Simulation summary

- MoCrMn (Imma): r2SCAN CIELAB lightness 83, CIE 1976 a* coordinate -1, b* (CIELAB color) 1, C* (CIELAB color) 1
- C10H5IO3 (P-1): r2SCAN+rVV10 band gap pressure coefficient -170 meV/GPa, computed ∂Eg/∂(ln V) 2.38 eV, computed derivative of the smallest direct gap with respect to ln V 2.03 eV, inverse volume compressibility 14.0 GPa
- LaPdScSe3 (P2_1/m): r2SCAN n(La 5d) per atom summed over filled states 1.9, n(La 4f) per atom summed over filled states 0.2, occupied La 4f band center relative to the Fermi level -2.22 eV, n(Pd 4d) per atom summed over filled states 9.3, occupied Pd 4d band center relative to the Fermi level -2.48 eV, n(Sc 3d) per atom summed over filled states 1.7
- Rb4FeTeCl12 (P4/mmm): r2SCAN+U+rVV10 iron site moment 4.00 μ_B, tellurium site moment -0.08 μ_B
- C13H12F3NO2 (P2_1): r2SCAN+rVV10 n(C 2p) per atom summed over filled states 2.6, centroid of the occupied C 2p PDOS (E_VBM = 0) -4.67 eV, n(H 1s) per atom summed over filled states 0.7, centroid of the occupied H 1s PDOS (E_VBM = 0) -5.02 eV, n(O 2p) per atom summed over filled states 4.4, centroid of the occupied O 2p PDOS (E_VBM = 0) -3.71 eV
- Li2CaTa2O7 (Pnma): r2SCAN cohesive energy with SOC 6.39 eV/atom
- Sr4ZnGa2 (I4/mmm): r2SCAN partial DOS of Sr 4d states at EF per eV and Sr atom 0.41, partial DOS of Zn 3d states at EF per eV and Zn atom 0.005, partial DOS of Ga 4s states at EF per eV and Ga atom 0.019, partial DOS of Ga 4p states at EF per eV and Ga atom 0.93
- Tl5CrBr8 (Cmmm): r2SCAN+U+rVV10 minimum chromium–bromine bond distance d_min 2.54 Å, minimum thallium–bromine bond distance d_min 3.22 Å